Computed values

C₇H₇Cl₂N (space group P2₁/c) by DFT-HSE06 → calculated smallest direct gap 5.11 eV, calculated band gap with SOC 5.06 eV
K2NaInI4 (space group P2/m) by DFT-HSE06 → calculated smallest direct gap 3.52 eV, calculated band gap with SOC 3.32 eV, calculated direct gap Eg,dir with spin-orbit coupling included 3.44 eV